Ca4Ir(110) (#141), outermost layer 2 Ca, subsurface Ir by r2SCAN -> half the trace of the surface stress tensor (tensile positive) 0.3 N/m
W6Fe7 μ phase(10-11), outermost layer half a plane of Fe, subsurface 2 Fe by r2SCAN -> half the trace of the surface stress tensor (tensile positive) 2.1 N/m